Within r2SCAN, Y5Co2Cu (space group I4/mcm, tetragonal) is found to have a largest sphere-integrated spin magnetisation of 1.25 Bohr magnetons and an energy by which the best altermagnetic configuration is favored over the best non-altermagnetic one of -32 meV per magnetic atom.
Eu2AgTe4 (space group P-4m2) was studied in r²SCAN+rVV10, where its mean net atomic charge of Ag from Bader analysis equals -0.04 e, its mean net atomic charge of Eu from Bader analysis equals 1.45 e and its mean net atomic charge of Te from Bader analysis equals -0.71 e.
PuMoN3 (space group P21/m, monoclinic) was studied in HSE06, where its calculated Eg equals 0.7 eV.
Within r2SCAN, NbAgZn2 (space group P4/mmm, tetragonal) is found to have an average volume of niobium atoms by Bader partitioning of 16.4 Å^3, an average volume of silver atoms by Bader partitioning of 17.3 Å^3 and an average volume of zinc atoms by Bader partitioning of 14.5 Å^3.
Within HSE06, Zr4Ru7As6 (space group Im-3m, cubic) is found to have a calculated Eg of 0.0 eV.
Sc5Ir2 (space group C2/c, monoclinic) was studied in r2SCAN, where its mean atomic volume equals 21 Å³/atom.
Within r2SCAN, Na4BiNp3S8 (space group R-3m, rhombohedral) is found to have a mean atomic volume of 24 Å³/atom.
Within r²SCAN+rVV10, C4H8N10O2 (space group P-1, triclinic) is found to have a C44 of 25.1 GPa, a C55 of 31.8 GPa, a C66 of 18.8 GPa, a C14 of -16.5 GPa, a C15 of -16.7 GPa and a C16 of 9.3 GPa.
Within r2SCAN, LaAgO (space group P4/nmm, tetragonal) is found to have a Pugh's ratio B/G of 2.83, a longitudinal elastic wave velocity (vl) of 3.69 km/s, a transverse sound velocity of 1.81 km/s, a Debye-averaged speed of sound of 2.03 km/s, a Debye temperature (ΘD) of 218 K and a minimum lattice thermal conductivity of 0.53 W/m·K.
Cu3Au8Zn2 (space group Cmmm) was studied in r2SCAN, where its zinc electric field gradient (Vzz) equals -3.97 ×10²¹ V/m², its EFG asymmetry parameter η at the Zn site equals 0.11, its magnitude of CQ(Zn) equals 11.7 MHz and its highest ν_NQR(Zn) equals 3.51 MHz.
La5Au2Zn (space group I4/mcm, tetragonal) was studied in r2SCAN, where its nearest-neighbour Au–Au distance equals 3.16 Å, its NN La–Au separation equals 3.16 Å and its NN La–Zn separation equals 3.25 Å.
Within r²SCAN+rVV10, ordered Ba0.5Sr0.5PbBr4 (space group Pmmm, orthorhombic) is found to have an electron density-of-states effective mass of 0.43 mₑ, a CB effective density of states at 300 K of 7.2e+18 cm⁻³, an energy distance from the lowest conduction band to the next of 1.42 eV, a mh* of 1.1 mₑ, a mdh* of 3.6 mₑ and a valence-band effective DOS at 300 K of 1.7e+20 cm⁻³.
CsAg2CeBr6 (space group R3, rhombohedral) was studied in r²SCAN+U, where its net spin moment equals 0.1 μB per atom.
Hf2ZrFe3 (space group P4/mmm) was studied in r2SCAN, where its calculated Eg equals 0.0 eV.
Within r²SCAN+rVV10, C12H8I4N2O2Ru (space group P-1, triclinic) is found to have a ruthenium electric field gradient (Vzz) of 13.6 ×10²¹ V/m², an EFG asymmetry parameter η at the Ru site of 0.03, a magnitude of CQ(Ru) of 151 MHz and a highest ν_NQR(Ru) of 45.4 MHz.
Within r2SCAN, La5Ge3F (space group I4/mcm, tetragonal) is found to have a mean atomic volume of 27 Å³/atom.